Calculated properties

Crystal & System & Method & Remark & Result \\
\hline
zinc-blende SiC & Co_Si center, 3C polytype, charge -2, spin 3/2, about Td symmetry, nucleus: C with 4 Si at 1.87 to 1.90 Å, 4.77 Å from the atom with the most spin, mean of 12 alike & DD-PBE0 on HSE06 geometries & - & ¹³C isotropic hyperfine parameter a_iso 3.67 MHz; b(¹³C) (where A∥ = a + 2b) 0.41 MHz; site spin magnetisation (Voronoi-cell integration) 0.009 electrons \\
diamond (C) & S_C center, charge -1, spin 1/2, about C2v symmetry, nucleus: C with 4 C at 1.52 to 1.55 Å, 3.75 Å from the atom with the most spin, mean of 4 alike & r²SCAN on HSE06 geometries & probably depends on the cell's size; in a test radical the isotropic part was over 25% off the all-electron value & ¹³C isotropic hyperfine parameter a_iso 25.5 MHz; b(¹³C) (where A∥ = a + 2b) 1.08 MHz \\